DFT results

Calculations on orthorhombic GaNi2Sb (100) (Pmn2_1) (3.7 Å film) with PBEsol yield a γ_surf of 1.2 J m-2.

With PBEsol, we obtain for the (010) surface of GaAlB2N4 (Cm) (5.7 Å film) a VBM depth below vacuum of 5.4 eV.

Calculations on silicon on the aluminum site in tetragonal Al8CuMo2Ni (P4/mmm) (1 in 16) with PBEsol yield a DOS near EF (about ±0.4 eV) of 0.199 states/eV per atom.

Calculations on a neutral Cu interstitial in InGa2N3 (I-4m2) (under +2% of biaxial strain in the (001) plane (on the ordered crystal's own axes), 30-atom cell) with mBJ yield a calculated largest eigenvalue gap in the neighborhood of the Fermi level of 1.188 eV and a calculated E_LUMO − E_HOMO of 0.000 eV.

With PBEsol, we obtain for L11 CuNi (R-3m) a volume per atom of 11 A^3/atom.

Calculations on trigonal F6RbSnTl (11-20) (P3m1) (9.3 Å film) with PBE yield a γ_surf of 0.2 J m-2.

With HSE06@PBE, we obtain for trigonal HgS4Zn3 (P3m1) a calculated electronic band gap of 1.9 eV.

Calculations on Bi2BrI5 (Cm) with PBE+D3(BJ) yield an average electron effective mass of 0.39 mₑ.

Calculations on monoclinic N2Nb3P2Ta (Pm) with PET-OMat-S (machine-learned potential) yield a Debye temperature derived from elastic moduli of 481.7 K.

Calculations on a neutral fluorine interstitial in m-hafnium oxide (24-atom cell, from the pure elements) with SevenNet-0+D3(BJ) (machine-learned potential) yield a formation energy of -0.3 eV.

Calculations on trigonal MgSe2Zn (P3m1) with PBE yield a bulk modulus of 50 GPa.

Calculations on a free-standing 2D crystal of 3R-MoSSe (1 layer) with LDA (remark: doubtful: it includes the strain energy of another functional's geometry) yield a formation energy of -0.9 eV per atom.